First-principles data

Cu2AuNbSe4 (copper gold niobium selenide) (space group P-42m) (temperature: 300) was studied in Boltzmann equation in PET-OMAD (on a structure that the potential relaxed and DFT didn't), where its average lattice thermal conductivity at 300 K from the Boltzmann transport equation with a machine-learned potential equals 1.68 W/mK.
TlBa2TaO6 (thallium barium tantalum oxide) (space group I4/m) (temperature: 300) was studied in Boltzmann equation in PET-MAD, on a structure that the potential relaxed and DFT didn't, where its average lattice thermal conductivity at 300 K from the Boltzmann transport equation with a machine-learned potential equals 2.10 W/mK, its phonon thermal conductivity in the direction of highest conductivity at 300 K from Boltzmann transport calculations with an ML potential equals 2.23 W/mK, its lattice contribution to the thermal conductivity at 300 K, minimized over direction (Boltzmann equation, ML interatomic potential) equals 2.04 W/mK, its κL,max/κL,min at 300 K (MLIP, BTE) equals 1.09, its MLIP-BTE average κ_lat at 300 K with no isotope scattering equals 2.10 W/mK and its avg. phonon linewidth/frequency (300 K, BTE, ML potential) equals 5.5 %.
RuTe2 (space group Pa-3) (temperature: 300) was studied in Boltzmann equation in PET-MAD, on a structure that the potential relaxed and DFT didn't, where its average lattice thermal conductivity at 300 K from the Boltzmann transport equation with a machine-learned potential equals 13.74 W/mK, its phonon thermal conductivity in the direction of highest conductivity at 300 K from Boltzmann transport calculations with an ML potential equals 13.74 W/mK, its lattice contribution to the thermal conductivity at 300 K, minimized over direction (Boltzmann equation, ML interatomic potential) equals 13.74 W/mK, its κL,max/κL,min at 300 K (MLIP, BTE) equals 1.00, its MLIP-BTE average κ_lat at 300 K with no isotope scattering equals 15.16 W/mK and its avg. phonon linewidth/frequency (300 K, BTE, ML potential) equals 0.3 %.
Within Boltzmann equation in PET-MAD, on a structure that the potential relaxed and DFT didn't, Be3CrO6 (beryllium chromium oxide) (space group P31m) (temperature: 300) is found to have an average lattice thermal conductivity at 300 K from the Boltzmann transport equation with a machine-learned potential of 8.98 W/mK, a phonon thermal conductivity in the direction of highest conductivity at 300 K from Boltzmann transport calculations with an ML potential of 9.06 W/mK, a lattice contribution to the thermal conductivity at 300 K, minimized over direction (Boltzmann equation, ML interatomic potential) of 8.94 W/mK, a κL,max/κL,min at 300 K (MLIP, BTE) of 1.01, a MLIP-BTE average κ_lat at 300 K with no isotope scattering of 9.01 W/mK and an avg. phonon linewidth/frequency (300 K, BTE, ML potential) of 2.9 %.
Within Boltzmann equation in PET-MAD (on a structure that the potential relaxed and DFT didn't), KNaAuP (space group P21/m) (temperature: 300) is found to have an average lattice thermal conductivity at 300 K from the Boltzmann transport equation with a machine-learned potential of 0.70 W/mK, a phonon thermal conductivity in the direction of highest conductivity at 300 K from Boltzmann transport calculations with an ML potential of 0.80 W/mK, a lattice contribution to the thermal conductivity at 300 K, minimized over direction (Boltzmann equation, ML interatomic potential) of 0.60 W/mK, a κL,max/κL,min at 300 K (MLIP, BTE) of 1.22, a MLIP-BTE average κ_lat at 300 K with no isotope scattering of 0.70 W/mK and an avg. phonon linewidth/frequency (300 K, BTE, ML potential) of 8.0 %.
Within Boltzmann equation in PET-MAD, on a structure that the potential relaxed and DFT didn't, Ca3In2P4 (space group Pnnm) (temperature: 300) is found to have an average lattice thermal conductivity at 300 K from the Boltzmann transport equation with a machine-learned potential of 1.79 W/mK, a phonon thermal conductivity in the direction of highest conductivity at 300 K from Boltzmann transport calculations with an ML potential of 2.44 W/mK, a lattice contribution to the thermal conductivity at 300 K, minimized over direction (Boltzmann equation, ML interatomic potential) of 1.40 W/mK, a κL,max/κL,min at 300 K (MLIP, BTE) of 1.74, a MLIP-BTE average κ_lat at 300 K with no isotope scattering of 1.80 W/mK and an avg. phonon linewidth/frequency (300 K, BTE, ML potential) of 2.8 %.
Cs2SnTe5 (cesium tin telluride) (space group I4/mcm) (temperature: 300) was studied in Boltzmann equation in PET-MAD, on a structure that the potential relaxed and DFT didn't, where its average lattice thermal conductivity at 300 K from the Boltzmann transport equation with a machine-learned potential equals 0.44 W/mK, its phonon thermal conductivity in the direction of highest conductivity at 300 K from Boltzmann transport calculations with an ML potential equals 0.65 W/mK, its lattice contribution to the thermal conductivity at 300 K, minimized over direction (Boltzmann equation, ML interatomic potential) equals 0.33 W/mK, its κL,max/κL,min at 300 K (MLIP, BTE) equals 1.94, its MLIP-BTE average κ_lat at 300 K with no isotope scattering equals 0.44 W/mK and its avg. phonon linewidth/frequency (300 K, BTE, ML potential) equals 4.0 %.
Within Boltzmann equation in PET-MAD, on a structure that the potential relaxed and DFT didn't, La2O2Se (space group I4/mmm) (temperature: 300) is found to have an average lattice thermal conductivity at 300 K from the Boltzmann transport equation with a machine-learned potential of 8.76 W/mK, a phonon thermal conductivity in the direction of highest conductivity at 300 K from Boltzmann transport calculations with an ML potential of 11.41 W/mK, a lattice contribution to the thermal conductivity at 300 K, minimized over direction (Boltzmann equation, ML interatomic potential) of 3.45 W/mK, a κL,max/κL,min at 300 K (MLIP, BTE) of 3.31, a MLIP-BTE average κ_lat at 300 K with no isotope scattering of 8.87 W/mK and an avg. phonon linewidth/frequency (300 K, BTE, ML potential) of 1.5 %.